First-principles data

C₁₁H₇N (space group P2₁, No. 4), biaxially strained by +2.25% in the (001) plane, cell otherwise fixed | r2SCAN+D4 | theoretical band gap Eg 2.83 eV
Cu₂CdO₄ (copper cadmium oxide) (space group I4₁/a, No. 88) | mTASK | theoretical band gap Eg 0.76 eV
In₆WO₁₂ (indium tungsten oxide) (space group R3̄, No. 148), -1.5% equibiaxial strain in (112̄0) | DFT-HSE06 | theoretical band gap Eg 3.83 eV
Ag₂GeO₃ (space group Imm2, No. 44) | SOGGA | theoretical band gap Eg 0.00 eV; vs experiment: Ag2GeO3 (phase not stated): band gap 1.8 eV
Hf3ZrSe3Te5 (space group P3m1), at 3 GPa | rMS-RPBEl | theoretical band gap Eg 0.00 eV
Cd2In3MnS8 (space group R-3m) | DFT (LDA) | theoretical band gap Eg 0.00 eV
ScCr₂Ge₂ (scandium chromium germanide) (space group I4/mmm, No. 139), biaxially strained by -1.5% in the (001) plane, cell otherwise fixed | DFT-HSE06 | theoretical band gap Eg 0.00 eV
LiLa2FeO6 (space group R-3), -3% biaxial strain in the (11-20) plane | r2SCAN+rVV10 (remark: not the ground state) | theoretical band gap Eg 0.95 eV
Ta3Pb (space group I-42m), -4.5% biaxial strain in the (110) plane | DFT-HSE06 | theoretical band gap Eg 0.00 eV; vs experiment: unstrained Ta3Pb (Pm-3n): band gap 0 eV (a metal, no gap)
intermetallic CrZn (space group P4/nmm, No. 129), +−+− spin arrangement | DFT-HSE06 | theoretical band gap Eg 0.00 eV
intermetallic WGa₁₂ (space group Im3̄, No. 204) | optB88-vdW | theoretical band gap Eg 0.00 eV
intermetallic MnPt₆In (space group P4/mmm, No. 123), sheared by +5.4% between the [110] and [001] axes | PBEsol+DMFT | theoretical band gap Eg 0.00 eV